First-principles data

We ran r²SCAN+rVV10//rev-vdW-DF2 on the reaction AlH2(Cp)* → AlH2* + (Cp)* on Al-terminated D023-ZrAl3(110) (remark: the same calculation in rev-vdW-DF2 missed its lab check) and found that its activation energy from the adsorbed reactant is 0.63 eV and its ETS − E(gas-phase reactant) is -2.04 eV. We ran r²SCAN+rVV10 on the removal of one surface atom as GeCl4(g) on GeO2(110) (rutile, initially clean) + 3.7 HCl(ads) per nm² (in-plane supercell area: 1.07 nm2) (remark: not checked against measurements; an upper bound; sensitive to the slab's thickness) and found that its lowest-energy removal cost among the sites examined, any ligands taken off the surface is 5.13 eV.